Task: estimate the r2SCAN result for Zn8Te7S [F-43m] (remark: no self-trapped carrier was found).
Answer: hole self-trapping energy 0.00 eV

Q: What does r2SCAN give for Sm3ErO6 [Ia-3]?
A: The hole self-trapping energy is 0.452 eV and the depth of the self-trapped hole's level is 1.34 eV.

Task: estimate the r2SCAN result for Zn2AlO2N [Imm2] (remark: no self-trapped carrier was found).
Answer: hole self-trapping energy 0.00 eV

Task: estimate the r2SCAN result for MgCdSi2As4 [I-4] (remark: no self-trapped carrier was found).
Answer: hole self-trapping energy 0.00 eV

Task: estimate the r2SCAN result for Cd2GeSiP4 [I-4] (remark: no self-trapped carrier was found).
Answer: hole self-trapping energy 0.00 eV

Q: What does r2SCAN+rVV10 give for CuZn2GaTe4 [I-42m] (remark: no self-trapped carrier was found)?
A: The hole self-trapping energy is 0.00 eV.

Q: What does r2SCAN+rVV10 give for MgCdZn2S4 [Pc] (remark: no self-trapped carrier was found)?
A: The hole self-trapping energy is 0.00 eV.

Task: estimate the r2SCAN result for Cd8Se7S [F-43m] (remark: no self-trapped carrier was found).
Answer: hole self-trapping energy 0.00 eV